First-principles data

gaseous ZnO, name: zinc monoxide; PBE0-D3(BJ)//ωB97X-D3(BJ) (remark: this method's mean absolute error is over its lab check's limit; the neutral has a lower form); adiabatic electron affinity Eea 2.20 eV
the reaction CH2CC* → CHCC* + H* on Sc/Si-terminated ScSi(010) (axes c < a < b); harmonic transition-state theory on rev-vdW-DF2 (remark: this method missed its lab check on barriers; the program warned about an electronic state); log10(k_rev/s⁻¹) at 300 °C, per site at unit coverages 4.1
α-cristobalite SiO2(101) with 4.9 single silanols per nm², adsorbed product of the step O-H* + SiPh(OMe)3 → O-Si(OMe)3* + C6H6, coverage 0.61 per nm²; r²SCAN on r²SCAN+rVV10 geometries (remark: the product may have lower forms); adsorbate-induced VL shift vs. the surface before adsorption -0.50 eV
NiAl(110) slab, initially bare, with Br surface coverage of 4.3 atoms per square nanometre, reaction 1/2 Br2(g) → Br(surface), simulation cell with a 0.92 nm² cross-section parallel to the surface; r²SCAN+rVV10 (remark: this method missed its lab check); integral reaction energy at this coverage, averaged from zero coverage -1.96 eV; average reaction energy from 1.1 per nm² to this coverage -1.97 eV
N on O's site in amorphous In-Ga oxide (In:Ga = 3:1), at an O site originally bonded to Ga at 1.82 Å, In at 2.23 Å, In at 2.24 Å; HSE06 (relaxed in HSE06) (remark: a learned potential made the glass; not checked against measurements, and a related check on crystals missed; the RPA puts such levels lower in energy; one site in one model); (+/−) charge transition level below the CBM 0.51 eV
the gas-phase protolysis SiH3N(CH3)2 + CH3OH → SiH2(N(CH3)2)(OCH3) + H2; transition-state theory with Eckart tunneling on r²SCAN-D4//ωB97X-D3(BJ) (remark: the same calculation in ωB97M-V missed its lab check on rates); log10 k_HPL at 100 °C (k in cm³/molecule/s) -28.2; log10 k_HPL at 200 °C (k in cm³/molecule/s) -25.5; log10 k_HPL at 300 °C (k in cm³/molecule/s) -23.6; log10 k_HPL at 400 °C (k in cm³/molecule/s) -22.3
isolated V atom on free-standing monolayer h-BN with a tetravacancy (one N and its 3 neighbours removed) whose 6 rim sites are occupied by O, at its final position after adsorption; r²SCAN+rVV10; electrons lost by V according to Bader charge analysis 0.20 e; m_Hirshfeld(V) 4.47 μ_B; total spin moment of the cell 5 μ_B; minimum V–O distance 2.19 Å
hydroxylated alpha-Al2O3 (0001) surface with 15.3 bridging OH groups per square nanometre, reaction O-H* + Hf(NEtMe)4 → O-Hf(NEtMe)3* + HNEtMe (first ligand exchange), cell cross-section 1.37 nm² parallel to the surface; rev-vdW-DF2//r²SCAN+rVV10 (remark: r2SCAN+rVV10 missed its lab check on barriers); barrier height referenced to the adsorbed state 0.42 eV; ETS relative to separated reactants -0.63 eV; activation energy of the reverse reaction starting from the adsorbed products 0.01 eV
pristine Mo(110), C atom (bonded to H, 2 C and Hf; one of 10 alike) of intact adsorbed HfCp2Cl2, areal coverage of 0.89 per square nanometer; r²SCAN ΔSCF on r²SCAN+rVV10 geometries (remark: not checked against measurements; at best metastable, as a reacted form is lower; a charge-transfer final state, so the main line may lie higher); core-level C 1s binding-energy shift (relative to C bonded to H, 2 C and Hf in gaseous HfCp2Cl2, after adding the adsorbate-free surface's work function) -0.76 eV; final-state (screening) part of the C 1s shift (relative to C bonded to H, 2 C and Hf in gaseous HfCp2Cl2, after adding the adsorbate-free surface's work function) -2.05 eV
InGaZnO4 in the amorphous state, In atom (bonded to 6 O; 2.82 Å from the defect) at interstitial H (charge -1; as a hydroxyl; nearest metals Zn at 2.4 Å, Zn at 2.5 Å, Ga at 2.5 Å, Ga at 2.5 Å and In at 2.8 Å); r²SCAN (remark: not checked against measurements; a learned potential made the glass; metals trap two of the electrons, and in HSE06 such forms are almost never as stable as charge +1; without the cell's charged background, about 0.2 eV higher per unit of positive charge; with the core hole its sign may differ); In 1s binding energy shift without final-state effects, relative to the In average in the defect-free film -0.09 eV; ΔEB(In 1s, initial state) with respect to the same site in the defect-free cell -0.07 eV
gas-phase reaction Rh2Cl6 → 2 RhCl3; optB88-vdW//PBE0-D3(BJ) (remark: not checked against measurements; a ground state's spin is unsure); dissociation enthalpy (T = 298 K) 154.2 kJ mol⁻¹
gaseous CF3CHO, name: trifluoroacetaldehyde; binary-encounter-Bethe (BEB) theory on Hartree-Fock orbitals with an ωB97M-V threshold (remark: not checked against measurements); kiz (Maxwellian, Te = 2 eV) 3.3e-17 m³/s; kiz (Maxwellian, Te = 3 eV) 3.7e-16 m³/s; kiz (Maxwellian, Te = 5 eV) 3.5e-15 m³/s; kiz (Maxwellian, Te = 10 eV) 2.7e-14 m³/s
cubic C (Fd-3m), W substitutional (WC); r²SCAN; closest tungsten–carbon distance, charge state +2 1.82 Å; magnitude of the W displacement from its lattice site for defect charge +2 0.53 Å; closest tungsten–carbon distance, charge state +1 1.85 Å; magnitude of the W displacement from its lattice site for defect charge +1 0.08 Å; closest tungsten–carbon distance, charge state 0 1.86 Å; magnitude of the W displacement from its lattice site for defect charge 0 0.02 Å
gaseous CHFCl, name: chlorofluoromethyl radical; ωB97X-D3(BJ); distance between the carbon and hydrogen atoms 1.085 Å; distance between the carbon and fluorine atoms 1.332 Å; distance between the carbon and chlorine atoms 1.701 Å; θ_Cl-C-F 115 deg; θ_Cl-C-H 117 deg; θ_F-C-H 114 deg
Mg-doped monoclinic Hf0.5Zr0.5O2 (P21/c) with Mg on 3.12% of cation sites and charge-compensating vacancies on 1.56% of O sites, -2% biaxial strain relative to the polar phase's (001) plane, lowest-energy orientation for this phase, one Zr16Hf15MgO63 SQS cell; LDA (remark: not checked against measurements); total energy relative to the ferroelectric orthorhombic (Pca2_1) film -29.1 meV per formula unit
the gas-phase insertion SiCl4 + SiH2 → SiH2ClSiCl3; transition-state theory with Eckart tunneling on PW6B95-D3(BJ)//ωB97X-D3(BJ) (remark: the same calculation in ωB97M-V missed its lab check on rates; overstated, as the saddle lies below the reactants; may be far slower at low pressure); log10 k_HPL at 100 °C (k in cm³/molecule/s) -11.2; log10 k_HPL at 200 °C (k in cm³/molecule/s) -11.6; log10 k_HPL at 300 °C (k in cm³/molecule/s) -11.9; log10 k_HPL at 400 °C (k in cm³/molecule/s) -12.0
CaNi2P2 (I4/mmm), r2SCAN structure; HSE06 + Boltzmann transport with a constant mean free path (remark: the same calculation in r2SCAN missed its lab check); initial slope dρ_H/dB of the ordinary Hall resistivity for B ∥ a at 295 K (negative if electron-like) -0.466 ×10⁻¹⁰ m³/C; ordinary Hall resistivity per unit field ρH/B at 295 K for weak B along c (negative for electron-like conduction) -0.078 ×10⁻¹⁰ m³/C; ordinary Hall coefficient R0 in the weak-field limit at 295 K, averaged over directions (negative for electron-like carriers) -0.337 ×10⁻¹⁰ m³/C
β-Si3N4(0001) with 6.0 NH2 and 6.0 NH per nm², Cl atom (bonded to Nb; accepting 2 H bonds from N; one of 5 alike) of intact adsorbed NbCl5, coverage 0.67 per nm²; r²SCAN ΔSCF on r²SCAN+rVV10 geometries (remark: not checked against measurements; less sure, as electrons probably drifted into a level that the hole pulls down); EB(Cl 2p3/2) − EB(Cl 2p3/2 of gaseous NbCl5, site bonded to Nb at 2.32 Å) -2.36 eV; final-state (screening) part of the Cl 2p3/2 shift (relative to Cl bonded to Nb in gaseous NbCl5, 2.32 Å from its heavy neighbour) -1.06 eV
cubic VC (Fm-3m); r²SCAN (remark: run without spin, though r2SCAN would give the crystal moments); clamped-ion bulk modulus under uniform strain 322 GPa
dipolar dissociation (DD) channel e⁻ + IrHCl3 → H⁻ + [IrCl3]⁺ + e⁻ (gas phase); B2GP-PLYP-D3(BJ)//ωB97X-D3(BJ) (remark: not checked against measurements; a ground state's spin is unsure); Eth (thermochemical, 0 K) 11.39 eV
p(2×2) asymmetric-dimer structure of clean Si(100), reaction GeCl4 → GeCl3* + Cl*, cell footprint 1.18 nm²; r²SCAN+rVV10 (remark: not checked against measurements); final-state energy with products adsorbed, relative to reactants at infinite separation -3.24 eV
monoclinic HfO2 (P21/c), Re substituting for Hf (ReHf), atoms exchanged with reservoirs of the pure elements; rev-vdW-DF2 with HSE06 band edges (remark: not checked against measurements); defect formation energy at mid-gap 7.58 eV; equilibrium charge state for a mid-gap Fermi level 1 e
bare Rh(111) surface, reaction OMe* + H* → MeOH (ligand's removal by adsorbed hydrogen; following MeOH → OMe* + H*), cell cross-section 0.99 nm² parallel to the surface; transition-state theory on RPBE//r²SCAN+rVV10 (remark: not checked against measurements; its electronic state is in doubt; r2SCAN+rVV10's magnetism here may be an artefact); log10 of the rate constant in s⁻¹ at 100 °C 2.9; log10 of the rate constant in s⁻¹ at 200 °C 5.2; log10 of the rate constant in s⁻¹ at 300 °C 6.6; log10 of the rate constant in s⁻¹ at 400 °C 7.6
GaAs, Pd substituting for Ga (PdGa), 1E20 defects/cc, defect charge -1, free-carrier scattering off; r²SCAN + T-matrix and Boltzmann transport (remark: this method missed its lab check on dopants that give free carriers; the defect's scattering is probably a little low; rough, as its electronic state depends on the k-points; rough, as an atom is too loosely held to be harmonic; sensitive to a small gap between the defect's levels); phonon thermal conductivity at room temperature with defect-induced force-constant changes but no mass difference 19.8 W/m·K